the reaction CH2C(C)CH2* → CH2C(C)CH* + H* on Al/Cu-terminated η2-CuAl(001) (axes b < c < a) by harmonic transition-state theory on optB88-vdW//rev-vdW-DF2 (remark: the same calculation in rev-vdW-DF2 missed its lab check on barriers) → log10 of the forward rate constant in s⁻¹ (200 °C) -5.1, log10 of the forward rate constant in s⁻¹ (300 °C) -1.9, log10 of the forward rate constant in s⁻¹ (400 °C) 0.4, log10 of the backward rate constant in s⁻¹ (300 °C, per site at unit coverages) 6.3
amorphous In-Ga-Zn oxide (In:Ga:Zn = 1:3:6), Ga atom (bonded to 4 O at 1.84 to 1.88 Å), defect-free, quenched sample 6 by LAK on r2SCAN geometries (remark: such values missed their lab check; a learned potential made the glass; the sign means little, as η is near 1) → quadrupole coupling C_Q of ⁷¹Ga 14.0 MHz
reaction [Ti(NH3)(OH)4(H2O)] (distorted octahedral, S = 0) → [Ti(NH3)(OH)4] (trigonal bipyramidal, S = 0) in water, water gained or lost referenced to the liquid by ωB97M-V/SMD//B3LYP-D4 with no outer waters (remark: not checked against measurements) → standard Gibbs energy change at 25 °C -12.3 kJ/mol
α-cristobalite SiO2(101) with 4.9 ≡Si–OH per nm² and 0.6 added HF per nm², recoil ejection of SiF from the surface, 1.63 nm² cell, 0 K, initial velocity along the outward normal given to the whole SiF unit, which is anchored by 3 Si-O bonds and whose Si sits 3.13 Å below the top atom by r2SCAN+rVV10 on r2SCAN geometries (remark: not checked against measurements) → frozen-atom removal energy (to take neutral SiF far away with every atom frozen) 16.46 eV
Os2Al3 [I4/mmm], free-standing (110) slab, 0.22 nm thick,, conduction along [1-10] at 300 K, thickness of 1 atomic plane by DFT (r2SCAN) (remark: not checked against measurements; magnetic here, unlike the bulk, perhaps spuriously) → ballistic conductance per width 3.25 G₀/nm, ballistic conductance per cross-sectional area 1.15 ×10¹⁵ S/m², ratio to the bulk's ballistic conductance per area 2.05, ratio to the bulk's conductivity (at the same constant relaxation time) 2.24, share of the ballistic conductance in the majority spin channel 42 %
the aqueous equilibrium [Sn(NO3)(H2O)3]⁺ ⇌ [Sn(NO3)(OH)(H2O)] + H2O + H⁺, ligand, in any protonation state: nitrate by r2SCAN-D4/SMD//B3LYP-D4 with no outer waters and a literature proton hydration energy (remark: the same calculation in ωB97M-V/SMD missed its lab check; the method's mean absolute error on like measurements is 4.0 log units) → pKa at 25 °C -0.2
product complex of the gas-phase ligand exchange Ir(acac)(cod) + AlI3 → Ir(cod)I + Al(acac)I2, singlet; acac: acetylacetonate, cod: 1,5-cyclooctadiene by r2SCAN-D4//ωB97X-D3(BJ) (remark: not checked against measurements) → enthalpy at 298 K relative to the separated reactants -230.4 kJ/mol
N(CH3)2 dissociation step Mo((CH3)3CN)2(N(CH3)2)2* → Mo((CH3)3CN)2(N(CH3)2)* + N(CH3)2* on Mo(110), CH3 precoverage 5.7 nm⁻², slab area 1.75 × 10⁻¹⁴ cm² per cell by RPBE//rev-vdW-DF2 (remark: the saddle has no imaginary mode on a rigid slab; getting through the layer probably has a higher barrier; the reactant is unbound in this method, so this means little) → activation barrier from the adsorbed reactant 4.31 eV